Calculated properties

According to r2SCAN+rVV10, a Cu-on-Co substitution in L21 AlCo2Nb (Cu doping level: 25%) has a density of states within about 0.4 eV of the Fermi level of 0.367 states/eV per atom, a spin polarisation near the Fermi level of -12.31 %, a net spin moment of the cell of 2.881 μB and a largest spin moment on one atom of 1.387 μB.
According to r2SCAN+D3(BJ), InGa2TeSe2 (Cm) has a lattice constant a of 20.51 Å, a lattice constant b of 3.939 Å, a lattice constant c of 8.690 Å, a density of 5.305 g/cm³, a mean distance to the nearest neighbour of 2.530 Å and a β of the conventional cell of 105.6 °.
According to rev-vdW-DF2, HfSSe3Te2Zr2 (Cm, no. 8) has a volume of 26.9 Å³ per atom.
At the LDA level, the (110) surface of Ca5ZnIn4 (P4/mmm) (8.0 Å film) (remark: doubtful: it includes the strain energy of another functional's geometry) shows a surface energy of 0.89 J/m².
At the vdW-DF-C09 level, the KMnTe2(100) surface (I-4m2, no. 119) (thickness t = 6.4 Å) shows a net moment of 0.98 μB per atom.
At the PBEsol+DMFT level, a neutral vacancy on the Ti sublattice in Ni6TiZn (P4/mmm, no. 123) (32-atom supercell) shows a largest lasting moment of a d shell in the paramagnet of 0.245 μB and a largest instantaneous moment of a d shell of 1.623 μB.
According to LDA, a neutral Nb interstitial in NbO8Sc2Ta (P2, no. 3) (24-atom cell, μ_i = μ_i(pure element)) (remark: doubtful: it includes the strain energy of another functional's geometry) has a defect formation energy of 2.48 eV.
According to PBEsol, the (010) surface of Ba5SnS6 (C2/m) (6.6 Å film) has a surface energy of 0.74 J/m².
According to r²SCAN, a Sr-on-Ca substitution in AlCaPt (P4/nmm, no. 129) (1-in-8 replacement) has a density of states within about 0.4 eV of the Fermi level of 0.491 states/eV per atom.
According to HLE17, AlGaN10Sc6Y2 (C2, no. 5) has a hole mass (harmonic mean over directions) of 0.440 m_e.
According to r²SCAN, a Pd-on-Ni substitution (next to 4 Al, 4 Ni, 2 Ru and 4 Ti) in Al3Ni2Ru3Ti2 (P4mm, no. 99) (1-in-8 replacement) has a substitution energy of -0.35 eV.
At the r²SCAN level, a thin film exposing the (110) face of Fe4Ge (~9 Å thick, outermost Fe replaced by Os) (remark: doubtful) shows a work function of 4.82 eV.